DFT results

rev-vdW-DF2 gives MoTe4Br (P-1) a ΔEf of -0.2 eV per atom.

GGA-PBE predicts that Al2AuBaGe (I4mm) has a ΔEf of -0.6 eV per atom.

r²SCAN predicts that OsMgSi (P4/nmm) (spin-paired calculation) has a ΔEf of -0.3 eV per atom.

r2SCAN+U gives LiVO2F2 (P21/m) a ΔEf of -2.7 eV per atom.

r²SCAN predicts that NdLiS2 (P4/mmm) has a ΔEf of -2.0 eV per atom.

r²SCAN predicts that TlHgTi6N2 (Fm-3m) has a ΔEf of -0.9 eV per atom.

r2SCAN+rVV10 gives Ba2AsBr (R-3m) a ΔEf of -1.9 eV per atom.

r2SCAN+U predicts that Ni2MnF6 (P42/mnm) has a ΔEf of -2.5 eV per atom.